crystal & case & functional & remark & favoured charge state with the Fermi energy at the 4H-SiC VBM [e] & equilibrium defect charge with E$_{F}$ aligned to the bottom of the conduction band of 4H-SiC [e] \\
\hline
O vacancy near the (11$\bar{2}$0)-oriented 4H-SiC/SiO$_{2}$ interface & 4.0 Å deep in the a-SiO$_{2}$ layer measured from interface 2, bonded to 2 Si & TASK & one site in one model; shallow levels aren't counted & 2 & 0.00 \\